Calculated properties

BN (F-43m), Ti on B's site, charge -1, spin 1, about Td symmetry, nucleus: B with 4 N at 1.56 to 1.57 Å, 3.61 Å from the atom with the most spin, mean of 6 alike by r2SCAN on HSE06 geometries (remark: in a test radical the isotropic part was over 25% off the all-electron value) => ¹¹B Fermi contact term A_iso 0.23 MHz, axial part b of the boron-11 hyperfine tensor (where A∥ = a + 2b) 0.50 MHz